Simulation summary

[DFT-r2SCAN] O interstitial near the amorphous HfO₂/amorphous SiO₂ interface, host a-HfO₂, depth from interface 2: 3.4 Å, bonded neighbors: 2 O at q = +2, 4 Hf at q = -2 (remark: one site in one model; a metastable level in HSE06; the glass itself may hold the carrier; includes a wider rearrangement of the stack; the defect moves or rebonds away from this site; the same calculation in HSE06 missed its lab check): transition level above valence band of amorphous HfO2 (-1/-2) = 0.93 eV